Calculated properties

When magnesium selenide (space group No. 63) is calculated with G0W0@r²SCAN (with r²SCAN's spin-orbit coupling added), the computed E_g^dir (G0W0+SOC) is 3.49 eV and the smallest vertical gap minus band gap by single-shot GW including spin-orbit effects is 0.00 eV.
We ran r2SCAN meta-GGA on zirconium tungsten boride (ZrW₂B₃) (space group No. 63) and found that its shear modulus G is 203 GPa and its Young's modulus E is 494 GPa.
When Sr₂AlSi₂O₆N (space group No. 113) is calculated with HSE06 hybrid DFT, the computed E_g^dir is 5.68 eV.
When Ca₃Y₂Si₃O₁₂ (space group No. 230) is calculated with r2SCAN meta-GGA, the crystallographic density D_x is 3.86 g cm⁻³, the ΔE vs. competing phases is 19 meV/atom and the E_coh per atom is 6.56 eV atom⁻¹.
When half-Heusler YPdSb (310) is calculated with r²SCAN+rVV10, the γ_surf is 1.45 J/m2.
When scandium hafnium oxide (Sc₂HfO₅) (space group No. 63) is calculated with HSE06, of the electrons alone, at long wavelengths, the birefringence magnitude is 0.043 and the RI is 1.903.
When NaLa(O₂)₂ (space group No. 141) is calculated with HSE06 hybrid DFT, the computed E_g^dir is 5.10 eV.
We ran HSE06 hybrid DFT on barium tetratitanate (space group No. 59) and found that its computed E_g^dir is 4.69 eV.